First-principles data

Ag2InBS4 [I-4], +1% biaxial strain in the (001) plane by DFT (r2SCAN) → lattice constant a 5.716 Å, c-axis length 9.957 Å, mass per unit volume 4.794 g/cm^3, mean nearest-neighbour distance 2.170 Å, minimum distance from S to its nearest neighbors 1.942 Å, maximum first-shell bond length around sulfur 1.942 Å
Ag₂HPS₄ [P1, No. 1] by DFT-PBEsol → lattice constant a 5.393 Å, unit-cell parameter b 5.469 Å, c-axis length 6.282 Å, mass per unit volume 4.150 g/cm^3, mean nearest-neighbour distance 1.982 Å
NaBC [P63/mmc], -1.5% biaxial strain in the (0001) plane by DFT (r2SCAN) → lattice constant a 2.765 Å, c-axis length 8.318 Å, mass per unit volume 2.763 g/cm^3, mean nearest-neighbour distance 1.938 Å, minimum distance from C to its nearest neighbors 1.596 Å, maximum first-shell bond length around carbon 1.596 Å
Ta₂CoRu₅ [I4/mmm, No. 139], at 6 GPa by DFT (r2SCAN) → lattice constant a 5.392 Å, c-axis length 7.609 Å, mass per unit volume 13.91 g/cm^3, mean nearest-neighbour distance 2.693 Å, minimum distance from Ru to its nearest neighbors 2.693 Å, maximum first-shell bond length around ruthenium 2.696 Å
OsSi₄P₄ [P1, No. 1], [010] axis strained uniaxially by -1.5% by DFT (r2SCAN) → lattice constant a 4.974 Å, unit-cell parameter b 5.553 Å, c-axis length 6.201 Å, mass per unit volume 4.701 g/cm^3, mean nearest-neighbour distance 2.264 Å, minimum distance from P to its nearest neighbors 2.210 Å
Hf₄CN₂ [I4/mmm, No. 139] by DFT (r2SCAN) → lattice constant a 4.533 Å, c-axis length 9.236 Å, mass per unit volume 13.19 g/cm^3, mean nearest-neighbour distance 2.240 Å
CaCdZn2S4 [Amm2], +1.5% uniaxial strain along [100] by DFT (r2SCAN) → lattice constant a 4.063 Å, unit-cell parameter b 7.980 Å, c-axis length 11.67 Å, mass per unit volume 3.611 g/cm^3, mean nearest-neighbour distance 2.420 Å, minimum distance from Zn to its nearest neighbors 2.333 Å
MgZn₂O₃ [I4/mmm, No. 139], at 1.5 GPa by DFT (r2SCAN) → lattice constant a 3.000 Å, c-axis length 12.71 Å, mass per unit volume 5.894 g/cm^3, mean nearest-neighbour distance 2.110 Å, minimum distance from O to its nearest neighbors 2.099 Å, maximum first-shell bond length around oxygen 2.133 Å